According to r²SCAN, V_O with added H near the a-SiO2/a-InGaZnO4 interface (model 2) (0.4 Å into the amorphous SiO2 from interface 1) (remark: one site in one model; one charge is only metastable; includes a wider rearrangement of the stack; the same calculation in HSE06 missed its lab check) has a transition level above valence band of amorphous InGaZnO4 (+1/0) of 3.51 eV and a transition level above valence band of amorphous InGaZnO4 (+1/-1) of 2.58 eV.

According to transition-state theory on HSE06-D3(BJ)//r2SCAN+rVV10, the reaction SiH2Cl2(g) → SiHCl2* + H* (dissociative adsorption) at two bonded surface atoms (bare Si and bare Si) on H-terminated Si(110) except at the reaction site (1.25 nm² cell) (remark: r2SCAN+rVV10 missed its lab check on barriers) has a log10 of the rate of crossing the barrier in s⁻¹ (from the gas at 1 Torr, per free site, 400 °C) of 2.4, a log10 of the rate of crossing the barrier in s⁻¹ (from the gas at 1 Torr, per free site, 600 °C) of 2.1, a log10 of the rate of crossing the barrier in s⁻¹ (from the gas at 1 Torr, per free site, 800 °C) of 2.0, a log10 of the rate of crossing the barrier in s⁻¹ (from the gas at 1 Torr, per free site, 1000 °C) of 1.9, a log10 of the rate constant of crossing the barrier in s⁻¹ (from the adsorbed state, 400 °C) of 9.4 and a log10 of the rate constant of crossing the barrier in s⁻¹ (from the adsorbed state, 600 °C) of 9.9.

At the r2SCAN ΔSCF level, a Zn atom (neighbours O at 1.97, 1.99, 2.02, 2.23 and 2.33 Å; nearest metal Zn at 2.78 Å; 3.89 Å from the defect) at interstitial H (charge +1; as a hydroxyl; nearest metals Ga at 2.3 Å, Ga at 2.4 Å, Zn at 2.6 Å, Zn at 2.6 Å and Ga at 2.9 Å) in amorphous InGaZnO4 (a-InGaZnO4) (remark: not checked against measurements; a learned potential made the glass; without the cell's charged background, about 0.2 eV higher per unit of positive charge) shows a core-level Zn 2p binding-energy shift (relative to its element's mean in the defect-free film) of -0.01 eV.

According to HSE06 ΔSCF on r2SCAN+rVV10 geometries, a Br atom (bonded to Br) of intact adsorbed Br2 on β-Si3N4(0001) surface with 6.0 NH2 and 6.0 NH groups per nm² (coverage 0.67 per nm²) (remark: not checked against measurements; less sure, as electrons probably drifted into a level that the hole pulls down) has a core-level Br 3d5/2 binding-energy shift (relative to Br bonded to Br in gaseous Br2) of -4.67 eV.

According to r2SCAN+rVV10, a surface Ru atom (bonded to H and 9 Ru, and to C of the adsorbate; level with the adsorbate-free surface's top heavy atom; one of 2 alike) beside intact adsorbed MgCp2 on bare Ru(0001) (coverage 0.99 per nm²) (remark: partly dissociated, with a bond stretched by over 18%) has a bond length Ru-H of 1.87 Å, a shortest bond length Ru-Ru of 2.58 Å, a longest bond length Ru-Ru of 2.76 Å and a bond length Ru-C (to the adsorbate) of 2.29 Å.

According to ωB97M-V/C-PCM//B3LYP-D4, the Si(CH3)3-OSiH3 + H2O reaction (aqueous, H2SO4-assisted, Si-O cleavage, low-k OSG cluster model) (3 further explicit waters, etchant at 1 mol/L, its parts already together, associative path) (remark: this method missed its lab check) has a Gibbs energy barrier at 25 °C (largest rise from the reactants or any minimum reached first) of 86.2 kJ/mol and a log10 of the Eyring rate per bond in s⁻¹ (25 °C, 1 mol/L of preassociated etchant) of -2.3.

At the ωB97X-D3(BJ) level, gaseous IrH(EtCp)(CH3) shows a dipole moment of 3.12 D.

At the PBE0-D3(BJ)//ωB97X-D3(BJ) level, the gas-phase ion-pair formation e⁻ + AlMe2(NMe3) → AlMe(NMe3)⁺ + CH3⁻ + e⁻ (remark: not checked against measurements) shows a thermochemical threshold energy at 0 K of 8.30 eV.